Computed values

NbVI6 [P-31m], under uniaxial strain of -1.5% in the [11-20] direction | LDA | magnetic moment per atom: 0.4 μB/atom
Ba2SBr2 [R-3m], in the unit cell of Pb2SBr2 | HSE06 | calculated direct gap E_g,dir: 4.001 eV
PtAg [Pmmn] | HSE06 (remark: doubtful: it includes the strain energy of another functional's geometry) | formation energy per atom: 0.0 eV/atom
PtCoNi14 [Amm2] | EAM (force field) (remark: without LO-TO splitting) | maximum zone-center phonon frequency (no LO-TO splitting): 314 1/cm
Ca2BiTaO6 [C2/m] | MACE-MPA-0 (machine-learned potential) | polycrystalline shear modulus in the Voigt-Reuss-Hill approximation: 51.62 GPa | E_Hill: 137.2 GPa | E − E(Amm2): -68.10 meV/atom | Poisson's ratio ν_H in the Hill approximation: 0.329 | polycrystalline longitudinal elastic wave velocity v_l: 5.560 km/s | isotropic aggregate V_S: 2.809 km/s
C2H6N10O2 [P-1], (001) plane strained biaxially by +1% | LDA | calculated direct gap E_g,dir: 3.410 eV
KCo2Se2 [I4/mmm] | MS-PBEl (remark: doubtful: it relaxed to a cell whose proportions differ from the given one's by over 8%) | V/N: 22 A^3/atom
ScNiLiAl [F-43m] | BEEF-vdW | density of electronic states g(E) within roughly 0.2 eV on either side of the Fermi level: 0.933 states/eV per atom | average Fermi velocity: 2.559 10⁵ m/s | polycrystalline shear modulus in the Voigt-Reuss-Hill approximation: 51.50 GPa | E_Hill: 129.4 GPa | single-crystal elastic constant C11: 142.9 GPa | single-crystal elastic constant C12: 61.27 GPa
LiO2I [C2/c] | PBEsol | mean distance between the lithium site and the 6 closest atoms: 2.306 Å
CoAu4Cu3 [P3m1] | PBEsol | density of electronic states g(E) within roughly 0.2 eV on either side of the Fermi level: 0.556 states/eV per atom | spin polarisation of the electronic states near the Fermi level: -46.00 % | maximum atom-resolved spin moment: 1.789 μ_B
Li2RhGa [F-43m], -1.2% biaxial strain in the (001) plane | MACE-MPA-0 (machine-learned potential) | lowest Γ-point phonon frequency excluding acoustic modes (imaginary reported as negative): 169.2 1/cm
VSi4C5 [R3m], in the unit cell of HfSi4C5 | r2SCAN | magnetic moment per atom: 0.1 μB/atom